{"compound": "Ru(0001) (clean)", "system": "band of the twist of CH2 bonded to C and three Ru (one mode per cell) at the reacting site after the step ZnEt2 → ZnEt* + Et*, computational cell 1.0 nm² in area", "method": "rev-vdW-DF2", "remark": "such values missed their lab check in r2SCAN+rVV10; the product may have lower forms", "ω_harm [cm-1]": 1325}
{"compound": "gas-phase dissociation SbH(iPr)2⁻ → SbH(iPr) + iPr⁻", "method": "ωB97M-V//ωB97X-D3(BJ)", "remark": "not checked against measurements; the ion is at best metastable", "energy of dissociation at 0 K [eV]": 1.77}
{"compound": "ligand-exchange pathway from Ta(CH3)3Cl2 + SiCl(CH3)3 to Ta(CH3)2Cl3 + Si(CH3)4 in the gas phase", "method": "transition-state theory with Eckart tunneling on PBE0-D3(BJ)//ωB97X-D3(BJ)", "remark": "not checked against measurements", "log10 of the bimolecular rate constant in cm³/(molecule·s) at 100 °C (high-pressure limit)": -39.4, "log10 of the bimolecular rate constant in cm³/(molecule·s) at 200 °C (high-pressure limit)": -34.4, "log10 of the bimolecular rate constant in cm³/(molecule·s) at 300 °C (high-pressure limit)": -31.2, "log10 of the bimolecular rate constant in cm³/(molecule·s) at 400 °C (high-pressure limit)": -28.8}
{"compound": "α-quartz O2Si", "system": "defect pair of a Hf-for-Si substitution and a Na interstitial (Hf(Si)–Na(i)), charge 0, spin 1/2, about C1 symmetry, nucleus: Si with 4 O at 1.58 to 1.64 Å, 3.52 Å from the atom with the most spin", "method": "DD-PBE0 on HSE06 geometries", "remark": "this charge is never the stable one; the isotropic part lacks core polarization", "Si-29 contact hyperfine constant [MHz]": -5.18, "²⁹Si dipolar hyperfine coupling T (A∥ = a_iso + 2T) [MHz]": -0.71}